[PBEsol on r2SCAN geometries] cubic hafnium monocarbide (HfC) [Fm-3m, cubic], Mn solute, rich limits set by the pure elements or spontaneous vacancies, ignoring other compounds (remark: the same calculation in r2SCAN missed its lab check; this route is in doubt): Q (V_Hf mechanism, equilibrium, Hf-rich, from the most stable site) = 11.88 eV, activation energy for Hf-vacancy-mediated diffusion at equilibrium under C-rich conditions, referenced to the most stable site = 10.66 eV